First-principles data

Compound & Space group & Method & Result \\
\hline
Hg$_{2}$Mo$_{2}$O$_{7}$ & P$\bar{1}$, #2 & r2SCAN & volume 15.1 Å³/atom \\
Sr$_{2}$IrGa & R3m, #160 & r2SCAN & width of the hyperbolic range of photon energy 0.00 eV; chroma C* 8; lightness L* 73; redness a* -5; yellowness b* -7; least plasma energy over polarisations 3.02 eV \\